Simulation summary

## TiPtS4 (space group P2/m)
r²SCAN+D3(BJ) results
remark: doubtful
conduction-band effective mass: 1.44 m₀

## sodium magnesium fluoride (NaMgF₃) (space group Pnma, #62), +1.5% strain applied along the [100] axis
PBE+D3 results
conduction-band effective mass: 0.53 m₀

## ordered Mg₀.₂₅Cd₀.₂₅Zn₀.₅S (space group P3m1, #156), (0001) plane strained biaxially by -0.75%
DFT (r2SCAN) results
conduction-band effective mass: 0.21 m₀

## ordered HfS₀.₅Se₁.₅ (space group P3m1, #156)
DFT (LDA) results
remark: doubtful: the gap is so narrow that the bands may be inverted
conduction-band effective mass: 0.40 m₀

## scandium tantalate (ScTaO₄) (space group P4̄m2, #115)
DFT (r2SCAN) results
remark: doubtful
conduction-band effective mass: 0.72 m₀

## cubic strontium titanate, under an applied pressure of 6 GPa
TASK results
conduction-band effective mass: 0.62 m₀
lab value: SrTiO3 (Pm-3m): electron mass = 1.3 m_e (density-of-states, degenerate n-type, Schottky barrier tunnelling)

## Y₂ZnO₄ (space group R3m, #160), (112̄0) plane strained biaxially by -1.5%
revPBE results
conduction-band effective mass: 0.41 m₀

## gallium(II) sulfide (GaS), 2D sheet
r²SCAN+D3(BJ) results
conduction-band effective mass: 0.52 m₀

## cubic perovskite lanthanum aluminate, (001) plane strained biaxially by +0.8%
r²SCAN+D4 results
conduction-band effective mass: 0.54 m₀

## Cu2AlGaS4 (space group I-4)
DFT (LDA) results
conduction-band effective mass: 0.15 m₀

## ScInGa₂O₆ (space group Cm, #8), (001) plane strained biaxially by +3%, remaining dimensions unchanged
DFT (PBE) results
conduction-band effective mass: 0.29 m₀

## TaVO₅ (space group P2₁/m, #11)
PBE+D3(BJ) results
remark: doubtful: the cell's symmetry or starting geometry may have kept it from a lower structure
conduction-band effective mass: 1.71 m₀